When a Zn atom (bonded to 5 O; 2.74 Å from the defect) at interstitial H (charge +1; as a hydroxyl; nearest metals Ga at 2.3 Å, Zn at 2.5 Å, Zn at 2.5 Å, In at 2.6 Å and Zn at 2.7 Å) in amorphous InGaZnO4 is calculated with LAK on r2SCAN geometries (remark: such values missed their lab check; a learned potential made the glass), the C_Q (e²qQ/h) of ⁶⁷Zn is -15.3 MHz.
We ran HSE06 on r2SCAN geometries on a Zn atom (bonded to 4 O; 2.57 Å from the defect) at an O vacancy holding one H (charge +1; as H on metal; the missing O was bonded to 1 In and 3 Zn; nearest metals Zn at 1.7 Å, In at 2.1 Å, Zn at 2.2 Å, Zn at 2.5 Å and Zn at 3.1 Å) in amorphous indium zinc oxide with an atomic In:Zn ratio of 1:3 (remark: such values missed their lab check; a learned potential made the glass; the sign means little, as η is near 1) and found that its C_Q (e²qQ/h) of ⁶⁷Zn is 19.2 MHz.
We ran LAK on r2SCAN geometries on a Zn atom (bonded to 4 O; 3.74 Å from the defect) at an O vacancy (charge +2; the missing O was bonded to 1 In and 2 Zn; nearest metals Zn at 2.2 Å, Zn at 2.3 Å, In at 2.4 Å, Zn at 3.1 Å and In at 3.1 Å) in amorphous multicomponent oxide with In, Ga and Zn cations in a mole ratio of 2:1:3 (remark: such values missed their lab check; a learned potential made the glass) and found that its C_Q (e²qQ/h) of ⁶⁷Zn is 40.0 MHz.
We ran HSE06 on r2SCAN geometries on a Zn atom (bonded to 4 O at 1.92 to 2.03 Å) in amorphous multicomponent oxide with In, Ga and Zn cations in a mole ratio of 1:3:6 (defect-free, melt-quenched sample 4) (remark: such values missed their lab check; a learned potential made the glass) and found that its C_Q (e²qQ/h) of ⁶⁷Zn is 16.3 MHz.
We ran LAK on r2SCAN geometries on a Zn atom (neighbours O at 1.92, 1.93, 1.93 and 1.99 Å; nearest metal Zn at 3.12 Å; 2.47 Å from the defect) at interstitial H (charge +1; as a hydroxyl; nearest metals Zn at 2.5 Å, Zn at 2.5 Å, Zn at 2.5 Å, Zn at 2.6 Å and Zn at 2.7 Å) in amorphous indium zinc oxide with an atomic In:Zn ratio of 1:5 (remark: such values missed their lab check; a learned potential made the glass) and found that its C_Q (e²qQ/h) of ⁶⁷Zn is -11.5 MHz and its quadrupole asymmetry parameter η is 0.56.
We ran LAK on r2SCAN geometries on a Zn atom (bonded to 4 O; 3.79 Å from the defect) at an O vacancy (charge 0; the missing O was bonded to 2 In, 1 Ga and 1 Zn; nearest metals In at 1.7 Å, Zn at 1.9 Å, In at 2.5 Å, Ga at 2.6 Å and Zn at 3.5 Å) in amorphous In-Ga-Zn oxide (In:Ga:Zn = 4:2:3) (remark: such values missed their lab check; a learned potential made the glass; it may ionize in a larger cell) and found that its C_Q (e²qQ/h) of ⁶⁷Zn is 27.0 MHz.
When a Zn atom (bonded to 4 O; 2.29 Å from the defect) at an O vacancy holding one H (charge -1; as H on metal; the missing O was bonded to 3 In and 1 Zn; nearest metals In at 1.7 Å, In at 2.1 Å, In at 2.5 Å, In at 2.7 Å and Zn at 3.7 Å) in amorphous In-Ga-Zn oxide (In:Ga:Zn = 3:1:2) is calculated with LAK on r2SCAN geometries (remark: such values missed their lab check; a learned potential made the glass; it may ionize in a larger cell; metals trap two of the electrons, and in HSE06 such forms are almost never as stable as charge +1), the C_Q (e²qQ/h) of ⁶⁷Zn is -22.5 MHz.
We ran LAK on r2SCAN geometries on a Zn atom (bonded to 4 O; 3.91 Å from the defect) at an O vacancy holding one H (charge +1; as H on metal; the missing O was bonded to 1 In, 1 Ga and 2 Zn; nearest metals Zn at 1.6 Å, In at 2.0 Å, Ga at 2.5 Å, Zn at 3.1 Å and Zn at 3.3 Å) in amorphous In-Ga-Zn oxide (In:Ga:Zn = 1:1:2) (remark: such values missed their lab check; a learned potential made the glass; includes a lasting rearrangement of the glass) and found that its C_Q (e²qQ/h) of ⁶⁷Zn is -12.6 MHz.
We ran r2SCAN with semicore states on a Zn atom (bonded to 4 O at 1.92 to 2.06 Å) in amorphous multicomponent oxide with In, Ga and Zn cations in a mole ratio of 2:1:1 (defect-free, melt-quenched sample 6) (remark: such values missed their lab check; a learned potential made the glass) and found that its C_Q (e²qQ/h) of ⁶⁷Zn is 13.9 MHz.
When a Zn atom (bonded to 5 O; 3.95 Å from the defect) at an O vacancy holding one H (charge -1; as H on metal; the missing O was bonded to 1 Ga and 2 Zn; nearest metals Zn at 2.0 Å, Zn at 2.0 Å, Ga at 2.1 Å, In at 2.6 Å and Ga at 3.3 Å) in amorphous multicomponent oxide with In, Ga and Zn cations in a mole ratio of 5:1:3 is calculated with DFT (r2SCAN) (remark: such values missed their lab check; a learned potential made the glass; metals trap two of the electrons, and in HSE06 such forms are almost never as stable as charge +1), the C_Q (e²qQ/h) of ⁶⁷Zn is 14.3 MHz and the quadrupole asymmetry parameter η is 0.04.
We ran HSE06 on r2SCAN geometries on a Zn atom (with a share of the trapped electrons; neighbours O at 1.99, 2.00 and 2.01 Å; nearest metal Ga at 2.54 Å; 1.72 Å from the defect) at an O vacancy (charge 0; the missing O was bonded to 1 In, 1 Ga and 1 Zn; nearest metals Ga at 1.5 Å, Zn at 1.7 Å, In at 2.4 Å, Zn at 3.2 Å and In at 3.7 Å) in amorphous In-Ga-Zn oxide (In:Ga:Zn = 5:1:6) (remark: such values missed their lab check; a learned potential made the glass) and found that its C_Q (e²qQ/h) of ⁶⁷Zn is 8.9 MHz and its quadrupole asymmetry parameter η is 0.67.
When a Zn atom (bonded to 4 O at 1.93 to 2.05 Å) in amorphous indium zinc oxide with an atomic In:Zn ratio of 1:1 (defect-free, melt-quenched sample 1) is calculated with r2SCAN with semicore states (remark: such values missed their lab check; a learned potential made the glass), the C_Q (e²qQ/h) of ⁶⁷Zn is 22.4 MHz.
When a Zn atom (bonded to 5 O; to 4 O without the defect; 2.74 Å from the defect) at interstitial H (charge -1; as a hydroxyl; nearest metals Zn at 2.3 Å, Ga at 2.5 Å, In at 2.5 Å, Zn at 2.7 Å and Ga at 2.8 Å) in amorphous In-Ga-Zn oxide (In:Ga:Zn = 4:1:1) is calculated with HSE06 on r2SCAN geometries (remark: such values missed their lab check; a learned potential made the glass; it may ionize in a larger cell; metals trap two of the electrons, and in HSE06 such forms are almost never as stable as charge +1), the C_Q (e²qQ/h) of ⁶⁷Zn is -25.6 MHz.
When a Zn atom (bonded to 4 O at 1.94 to 1.98 Å) in amorphous multicomponent oxide with In, Ga and Zn cations in a mole ratio of 1:2:1 (defect-free, melt-quenched sample 4) is calculated with HSE06 on r2SCAN geometries (remark: such values missed their lab check; a learned potential made the glass), the C_Q (e²qQ/h) of ⁶⁷Zn is 10.8 MHz.